First-principles data

compound; space group; case; theory; result
Au-Bi compound AuBi2; -; (111) thin film, ~8 Å thick; RPBE; work function φ 3.65 eV
cobalt nickel silicide (CoNi3Si8); Pm-3m, No. 221; neutral interstitial Si, periodic cell with 24 atoms; PBE; maximum displacement of a host atom from its unrelaxed position 0.326 Å
La-Au-Al compound LaAuAl3; I4mm, No. 107; (100) slab, film 8.8 angstroms in thickness; PBEsol; work function φ 4.07 eV
skippenite (Bi2Se2Te); R-3m, No. 166; 2D sheet, 3-layer stack; PBE+D3(BJ); IP 5.43 eV